crystal	space group	case	method	remark	result
AlGa₇As₈	Cmm2	germanium-on-arsenic substitution (GeAs) (site 1 of 4), 1/16 substitution	mTASK	-	theoretical largest eigenvalue gap in the neighborhood of the Fermi level 1.652 eV; theoretical highest occupied to lowest unoccupied eigenvalue gap 0.000 eV
Ti2MnIr2NiAl2	P-4m2	Pt substituting for Ir (site 1 of 2), 1 in 8	mBEEF	doubtful: it includes the strain energy of another functional's geometry	energy of substitution -0.2 eV